Calculated properties

Al$_{2}$BaO$_{6}$Zr (P4/mmm, No. 123); MACE-MPA-0 (machine-learned potential); mean atomic volume 10.9 Å³/atom
C$_{2}$Rh$_{6}$S$_{2}$Sc (Pm, No. 6); rSCAN (remark: doubtful: it includes the strain energy of another functional's geometry); ΔH$_{f}$ -0.25 eV/atom
otavite (cadmium carbonate) (R$\bar{3}$c, No. 167); DFT (PBEsol); calculated band gap E$_{g}$ 2.76 eV
ScBAlN3 (P3m1); PET-MAD-S 1.6 (machine-learned potential) (remark: without LO-TO splitting); highest Γ-point phonon frequency 778 cm-1
AlGa$_{3}$In$_{2}$P$_{6}$ (P3m1, No. 156); GFN1-xTB (tight binding); lowest zone-centre optic mode frequency (negative when imaginary) 35.81 cm-1
Ni$_{5}$Pd$_{3}$ (Pm, No. 6), biaxial ε$_{∥}$ = +2.4%, (001) plane; DFT (PBEsol); electronic density of states near the Fermi level (within about 0.2 eV) 1.963 states/eV per atom; spin polarization around the Fermi energy -80.10 %; largest local spin magnetic moment μ$_{spin}$ 0.796 μB; strain energy 13.09 meV per atom; average in-plane stress (tensile positive) 6.577 GPa
Hf$_{3}$NbO$_{8}$ (P$\bar{4}$m2, No. 115); DFT (PBE); ΔH$_{f}$ -3.12 eV/atom
Ag2GaAlO4 (C2/m), at 10 GPa; DFT (PBEsol); lattice constant a 11.57 angstrom; lattice parameter b 2.846 angstrom; lattice parameter c 4.976 angstrom; mass per unit volume 7.638 g cm⁻³; average nearest-neighbour interatomic distance 2.037 angstrom; shortest bond length from O to its first coordination sphere 1.900 angstrom